r²SCAN+rVV10 predicts that a surface Co atom (bonded to 9 Co, and to 2 C and Co of the adsorbate; 0.3 Å above the adsorbate-free surface's top heavy atom) beside the adsorbed product of the step CCTBA → CO* + C11H10Co2O5* (CCTBA dissociates at its Co-C bond) on adsorbate-free Co(0001) (surface concentration Γ = 1.19 nm⁻²) (remark: the product may have lower forms) has a shortest Co–Co bond length of 2.45 Å, a longest Co–Co bond length of 2.60 Å, a d_min(Co_surf–C_ads) of 2.18 Å, a longest Co–C bond length to the adsorbate of 2.31 Å and a bond distance r(Co–Co) to the adsorbate of 2.60 Å.